Calculated properties

We ran LAK on r2SCAN geometries on an O atom (of a hydroxyl; neighbours Zn at 1.97 Å (which has 4 O), Zn at 2.15 Å (5 O), Ga at 2.18 Å (6 O); H at 0.983 Å; 0.98 Å from the defect) at interstitial H (charge -1; as a hydroxyl; nearest metals Zn at 2.5 Å, Ga at 2.6 Å, Ga at 2.6 Å, Zn at 2.7 Å and In at 3.0 Å) in amorphous-phase InGaZnO₄ (remark: such values missed their lab check; a learned potential made the glass; it may ionize in a larger cell; metals trap two of the electrons, and in HSE06 such forms are almost never as stable as charge +1; includes a lasting rearrangement of the glass) and found that its ¹⁷O quadrupolar coupling constant C_Q is -4.83 MHz and its EFG tensor asymmetry is 0.72. We ran RPBE on r2SCAN geometries on the (111) CTB in scandium trialuminide (Al₃Sc) (Pm-3m) (2% in-plane biaxial tension (strain)) (remark: not checked against measurements) and found that its planar fault energy is 28.6 mJ/m². We ran ωB97M-V//ωB97X-D3(BJ) on the gas-phase reaction e + AlH(CF₃) → Al(CF₃) + H⁺ + 2e (remark: not checked against measurements) and found that its thermodynamic energy threshold E_thr at 0 K is 15.17 eV. We ran transition-state theory with Eckart tunneling on r2SCAN-D4//ωB97X-D3(BJ) on the gas-phase silylation BBr3 + SiH4 → BBr2SiH3 + HBr (remark: not checked against measurements) and found that its log10 k at 100 °C (high-pressure limit, k in cm³ molecule⁻¹ s⁻¹) is -31.2, its log10 k at 200 °C (high-pressure limit, k in cm³ molecule⁻¹ s⁻¹) is -27.3, its log10 k at 300 °C (high-pressure limit, k in cm³ molecule⁻¹ s⁻¹) is -24.7 and its log10 k at 400 °C (high-pressure limit, k in cm³ molecule⁻¹ s⁻¹) is -22.8. We ran r2SCAN+rVV10 on a free-standing Hf₀.₅Zr₀.₅O₂ slab (parent phase: tetragonal P42/nmc, orientation: (001), cation layers: 4) (Miller indices referred to a 3.6 × 3.6 × 5.2 Å cell, alternating Hf and Zr planes, 2 H₂O adsorbed per 26 Å² cell on each surface) (remark: not checked against measurements) and found that its E(parent bulk) − E(monoclinic P21/c bulk) is 94.5 meV per cation. When MoO2Cl2 adsorbed on a full inhibitor layer of aniline (bound by aniline → C6H6N* + H*; 1.4 per nm²), less one molecule per cell, on a-SiO₂ in the dried state (surface concentration of free OH: 1.4/nm²) with Si sites that are strained and exposed (slab cell with a surface area of 1.45 nm²) is calculated with transition-state theory on rev-vdW-DF2//r2SCAN+rVV10 (remark: not checked against measurements; one patch of a glass that a learned potential made; the slab has a lower form; with estimated vibrations), the Arrhenius Ea for molecular desorption at 400 °C is 0.57 eV, the decadic logarithm of the molecular desorption rate constant in s⁻¹ at 250 °C is 11.7 and the decadic logarithm of the molecular desorption rate constant in s⁻¹ at 400 °C is 13.0. We ran r²SCAN on an O atom (of a hydroxyl; neighbours Zn at 1.97 Å (which has 4 O), Zn at 2.18 Å (4 O), In at 2.20 Å (6 O); H at 0.974 Å; 0.97 Å from the defect) at interstitial H (charge -1; as a hydroxyl; nearest metals Zn at 2.5 Å, Zn at 2.6 Å, In at 2.7 Å, Ga at 3.0 Å and Zn at 3.0 Å) in non-crystalline In–Ga–Zn oxide with [In]:[Ga]:[Zn] = 1:3:6 (remark: such values missed their lab check; a learned potential made the glass; it may ionize in a larger cell; metals trap two of the electrons, and in HSE06 such forms are almost never as stable as charge +1; includes a lasting rearrangement of the glass) and found that its ¹⁷O quadrupolar coupling constant C_Q is -6.20 MHz and its EFG tensor asymmetry is 0.72. We ran PBEsol ΔSCF on r2SCAN+rVV10 geometries on a C atom (in C10H14IrO4; bonded to 3 H and C; one of 4 alike) of the adsorbed product of the step O-H* + Ir(acac)3 → O-Ir(acac)2* + Hacac on hydroxylated α-Al₂O₃(0001) slab carrying 15.3 bridging OH groups per square nanometer of surface (adsorbate coverage of 0.73 per nm²) (remark: not checked against measurements; the product may have lower forms) and found that its core-level C 1s binding-energy shift (relative to C bonded to 3 H and C in gaseous Ir(acac)3) is -1.09 eV. When the elementary step CH₃CH₂CH₂* + * → CH₃CH₂CH* + H* on Mo(110) is calculated with rev-vdW-DF2 (remark: this method missed its lab check), the activation energy (Ea) relative to the adsorbed reactant state is 0.58 eV. We ran PBEsol + a Boltzmann size-effect model on L12 AlZr₃ (no grain boundaries, completely diffuse surface scattering, orientation average) (remark: not checked against measurements; its bulk resistivity comes from a calculation that missed its lab check) and found that its resistivity at 295 K for a film thickness of 5 nm is 44.8 micro-ohm cm, its resistivity at 295 K for a film thickness of 10 nm is 37.7 micro-ohm cm, its resistivity at 295 K for a film thickness of 20 nm is 34.2 micro-ohm cm and its resistivity at 295 K for a film thickness of 50 nm is 32.2 micro-ohm cm. When an O atom (bonded to 2 In and 1 Ga; 2.55 Å from the defect) at an O vacancy holding one H (charge -1; as H on metal; the missing O was bonded to 2 In and 2 Ga; nearest metals Ga at 1.9 Å, Ga at 2.4 Å, In at 2.5 Å, In at 2.6 Å and In at 2.7 Å) in amorphous InGaO_x (In/Ga = 1/2) is calculated with r²SCAN (remark: not checked against measurements; a learned potential made the glass; metals trap two of the electrons, and in HSE06 such forms are almost never as stable as charge +1; without the cell's charged background, about 0.2 eV higher per unit of positive charge; with the core hole its sign may differ), the O 1s BE shift (initial state only) vs. mean O BE of the defect-free film is -0.38 eV and the ΔEB(O 1s, initial state) with respect to the same site in the defect-free cell is -0.04 eV. When the reaction Sr* + 2 F* + H2(g) → Sr vacancy + SrHF(g) + HF(g) at a top Sr atom (originally bonded to 7 F) on SrF₂(111) (A = 1.29 nm² per surface cell) is calculated with RPBE//r2SCAN+rVV10 (remark: r2SCAN+rVV10 missed its lab check on which materials etch), the energy change of the overall reaction per etched atom is 7.19 eV. We ran BEEF-vdW on rescaled rev-vdW-DF2 geometries on C in place of one N atom 4.8 Å below the N-terminated ε-TaN(10-11) surface (remark: the same calculation in rev-vdW-DF2 missed its lab check on pure metals; run without spin, though it may be magnetic) and found that its substitution energy (C taken from gaseous CH4 minus 2 H2, N returned to gaseous NH3 minus 3/2 H2) is 1.71 eV. We ran r²SCAN on an extra C atom in amorphous Ti42Si8N50 (in one cell, at the highest saddle of the easiest endless path, with nearby atoms Ti 1.99, Ti 2.01, Ti 2.13 Å away) (remark: a learned potential made the glass) and found that its C net atomic charge (Bader partitioning) is -1.38 e, its estimated carbon partial volume v_C is -0.1 Å³ and its max. host atom displacement (N moves most) is 1.54 angstrom. We ran r2SCAN + harmonic transition-state theory on a regular Si-Si bond near the SiO₂/Si₀.₇₅Ge₀.₂₅(001) interface with Si₀.₇₅Ge₀.₂₅ strained to Si (1.6 Å into the Si0.75Ge0.25 from interface 1, total charge 0, reaction: Si-Si + NH3 → Si-NH2 + H-Si) (remark: one path at one site in one model; the start differs between HSE06 and r2SCAN; only H's modes are counted; no tunnelling; not checked against measurements) and found that its factor by which the forward reaction is faster with hydrogen than with deuterium at 125 °C is 4.5 and its factor by which the forward reaction is faster with hydrogen than with deuterium at 400 °C is 2.6. When Feᵢ migration in beta-trisilicon tetranitride (path: the lowest for long-range travel along one line, charge 0) is calculated with HSE06 (remark: the supercell may bias an open shell's anisotropy; not checked against measurements), the minimum eigenvalue of ΔPij = Pij(saddle) − ⟨Pij(ground state)⟩, averaged over orientations, P being the elastic dipole tensor (positive for expansion) is 0.6 eV, the intermediate principal value of the saddle-point elastic dipole tensor relative to the orientation-averaged ground state (positive = expansive) is 2.0 eV and the highest principal value of the activation elastic dipole tensor (saddle point minus orientation-averaged ground state, positive for expansion) is 4.5 eV.